DFT results

According to r2SCAN+rVV10 with HSE06 band edges, a cubic hafnium nitride (100) contact on c-BN(100) (remark: this method failed a lab check: a barrier's change between two metals on one substrate) has an n-type SBH of 2.11 eV and a p-type SBH of 3.68 eV.